Calculated properties

formula & space group & theory & result \\
\hline
Sc$_3$Ru$_3$SiP$_2$ & #189 & DFT-r2SCAN & V/N 15.1 A^3/atom \\
SnS$_3$ & #11 & r²SCAN+rVV10 & volumetric mass density 3.66 g/cm³; energy above the convex hull of competing phases 182 meV/atom; atomization energy per atom 3.38 eV/atom \\